Sc₃O₂Se₂ (space group C2/m) by r²SCAN => mean Bader charge (Sc) 1.85 e, mean Bader charge (O) -1.41 e, mean Bader charge (Se) -1.36 e
Ta3NiAl2N (space group Fd-3m) by r²SCAN => mean Bader charge (Ta) 0.80 e, mean Bader charge (Ni) -2.42 e, mean Bader charge (Al) 0.94 e, mean Bader charge (N) -1.87 e